DFT results

r2SCAN+rVV10 predicts that I/Nb(110) with 13.0 I atoms nm⁻² adsorbed on the originally clean surface (simulation cell with a 0.92 nm² cross-section parallel to the surface) (remark: a rebuilt layer, which a real surface needn't reach) has a broken backbonds per supercell of 14.